Calculated properties

Formula  Symmetry  System  Functional  Remark  Energy of formation [eV per atom]  expt.
ScTe2Sb3Se  R3m  -  PBE+D3(BJ)  -  -0.25  -
HfZrTiN$_{3}$  P3m1, trigonal  -  PET-OMat-S (machine-learned potential)  -  -1.78  -
NiAg3  Cmmm  -  r2SCAN meta-GGA  doubtful: it includes the strain energy of another functional's geometry  0.22  -
Mn$_{4}$AlSiO$_{8}$  P-1, triclinic  -  PBE+U  -  -2.53  -
Au2GaBSi2  P-6m2  -  DFT (PBEsol)  -  0.58  -
rhombohedral BaBiO3  R-3  -  DFT (PBEsol)  -  -1.86  -
Ta$_{2}$NbSi$_{3}$C$_{6}$  P3m1, trigonal  -  PET-OMAD-S (machine-learned potential)  -  0.04  -
YSc$_{3}$In$_{2}$N$_{6}$  Pmm2, orthorhombic  -  PET-MAD-S 1.6+D3(BJ) (machine-learned potential)  -  -1.47  -
Li$_{4}$Ni$_{3}$AlO$_{8}$  R-3m, rhombohedral  -  PBE+U  -  -1.89  -
PtPdAuCd  P2/m, monoclinic  -  PET-OMat-S (machine-learned potential)  -  -0.20  -
Pd$_{3}$Ni$_{4}$Ge$_{4}$Si  I4mm, tetragonal  -  PET-OMat-S (machine-learned potential)  -  -0.30  -
AgCuHg  Imma, orthorhombic  -  PW91  -  -0.03  -
WReS$_{4}$  P-6m2, hexagonal  -  DFT-LDA  doubtful: it includes the strain energy of another functional's geometry  -0.72  -
Ca$_{5}$V$_{3}$O$_{12}$  P-1, triclinic  -  PBE+U  -  -2.94  -
HfTaN  Pmn21  Pmn21 order with 42% unlike pairs  r2SCAN meta-GGA  -  -1.23  -
HfTiVTe$_{6}$  P3m1, trigonal  -  optB88-vdW  doubtful: it includes the strain energy of another functional's geometry  -0.57  -
GaAlSb2  P3m1  -  PET-OMat-S (machine-learned potential)  -  -0.14  -
Ca2RuPbO6  P4/mmm  -  MACE-MPA-0 (machine-learned potential)  -  -1.66  -
TiCu$_{2}$Al  P4/mmm, tetragonal  -  MACE-MPA-0 (machine-learned potential)  doubtful: it relaxed to a cell whose proportions differ from the given one's by over 8%  -0.19  -
HfMo$_{2}$CN$_{2}$  P3m1, trigonal  -  DFT (PBE)  doubtful: it includes the strain energy of another functional's geometry  -0.50  -
Nb$_{3}$VB$_{4}$  Pm, monoclinic  -  PET-OMat-S (machine-learned potential)  -  -0.74  -
Fe$_{3}$C$_{2}$Ge  P6$_{3}$/mmc, hexagonal  -  PET-OMat-S (machine-learned potential)  -  0.18  -
Ba$_{2}$Ag$_{2}$CS  P-6m2, hexagonal  -  revPBE+D3(BJ)  -  -0.09  -
wurtzite MgS  P63mc  started as wurtzite  MACE-MPA-0 (machine-learned potential)  -  -1.43  MgS (Fm-3m): formation enthalpy = -346 kJ/mol (298.15 K)